Simulation summary

We ran HSE06, as a correction to r2SCAN+rVV10 on a (010)-oriented monoclinic GaCuTeS surface in Cc, monoclinic and found that its ionization energy (HSE06) is 5.46 eV and its EA (HSE06, most stable surface) is 3.78 eV.

When the (-212) surface of Zr7N8 in P-1 is calculated with r2SCAN (remark: on (−212), next to N and Zr), the r2SCAN H₂* dissociation barrier is 0.52 eV, the DFT-r2SCAN reaction barrier for H₂ dissociation starting from the free molecule and clean surface is 0.388 eV, the final-state energy for H₂ dissociation onto adjacent sites (r2SCAN) is -0.16 eV and the r2SCAN transition-state energy for H₂ dissociation is 0.39 eV.

When orthorhombic W₂CaO₆ in Pnma, orthorhombic is calculated with HSE06, the atomic volume is 12.8 Å3/atom.

When tetragonal CdAg₁₆B₁₅Se₃₂ in I4̄, tetragonal is calculated with r2SCANh, the total magnetic moment per atom is 0.00 μ_B/atom.

We ran r2SCAN+U+rVV10 on monoclinic V₃Sr₂O₉ in Cc, monoclinic and found that its bulk modulus is 95 GPa.

We ran r2SCAN on orthorhombic MnLa₁₆O₁₆Se₃S₈ in Fmm2, orthorhombic and found that its crystal density is 5.58 g cm⁻³, its ΔE vs. competing phases is 84 meV per atom and its cohesive energy E_c is 6.36 eV atom⁻¹.

When a (100)-oriented monoclinic CdCu₂SiSe₂S₂ surface in C2, monoclinic is calculated with RPBE, the hydrogen adsorption energy calculated with the RPBE functional is 1.39 eV.

When monoclinic SnZn₂GeN₄ in Pc, monoclinic is calculated with the study of doping limits (r2SCAN+rVV10, against HSE06's band edges), the Fermi-level limit for hole doping, measured upward from the top of the valence band is 0.91 eV and the n-type pinning energy below the CBM is -0.27 eV.

When CsFeMo2O8 in P-3m1 is calculated with r2SCAN+U (remark: the magnetic order is undecided), the total magnetic moment per atom is 0.00 μ_B/atom.

We ran HSE06 on rhombohedral TiAg₂TeO₆ in R3, rhombohedral and found that its theoretical band gap is 2.64 eV.

When rhombohedral Sc₄CS₂ in R3̄m, rhombohedral is calculated with r2SCAN+rVV10, the crystal density is 3.49 g cm⁻³, the ΔE vs. competing phases is 68 meV per atom, the cohesive energy E_c is 5.87 eV atom⁻¹ and the total density of states (TDOS) at E_F is 0.23 per eV per atom.

When a (001)-oriented tetragonal Zn₃Dy₅ surface in P4/mmm, tetragonal is calculated with r2SCAN, the E_surf is 1.01 J/m2.

When tetragonal SnY₂Se in I4₁/amd, tetragonal is calculated with r2SCAN+rVV10, the crystal density is 5.78 g cm⁻³, the ΔE vs. competing phases is 2 meV per atom, the cohesive energy E_c is 5.22 eV atom⁻¹ and the total density of states (TDOS) at E_F is 0.17 per eV per atom.

When a (100)-oriented cubic Cd₁₂Mg₃BaTe₁₆ surface in I4̄3m, cubic is calculated with r2SCAN, the E_surf is 0.47 J/m2.

We ran HSE06 on a neutral oxygen vacancy defect in monoclinic AgKP₂O₆ in P2₁/c, monoclinic (O-rich) and found that its defect formation enthalpy ΔH_f is 3.62 eV.

When a (001)-oriented tetragonal Ga₃MgCa surface in I4̄m2, tetragonal is calculated with RPBE, the chlorine adsorption energy calculated with the RPBE functional is -2.19 eV.

We ran r2SCAN on a (110)-oriented orthorhombic GaAgTeSe surface in I2₁2₁2₁, orthorhombic and found that its E_surf is 0.30 J/m2.

When the (10-10) surface of Sr3CrN3 in P63/m (no spin) is calculated with r2SCAN, the E_surf is 0.84 J/m2.

We ran PBEsol on orthorhombic Y2TiO5 in Pnma and found that its crystal density is 4.82 g cm⁻³ and its ΔE vs. competing phases is -17 meV per atom.

We ran r2SCAN+rVV10 on a (101̄1)-oriented surface of trigonal Na₂ReBr₆ (sodium hexabromorhenate) in P3̄1m, trigonal and found that its E_surf is 0.20 J/m2.

We ran r2SCAN on a (120)-oriented monoclinic TiCd₇Hg₈O₁₆ surface in C2/m, monoclinic and found that its E_surf is 0.43 J/m2.

We ran r2SCAN+rVV10 on monoclinic Ca₆Si₂O in P2₁/c, monoclinic and found that its shear modulus G is 33 GPa and its elastic modulus is 76 GPa.

We ran r2SCAN on orthorhombic Y₂Te₅ in Cmcm, orthorhombic and found that its total magnetic moment per atom is 0.00 μ_B/atom.

We ran r2SCAN+rVV10 on monoclinic Ni₄Hf₃As₄ in Pm, monoclinic and found that its enthalpy of formation is -0.80 eV atom⁻¹.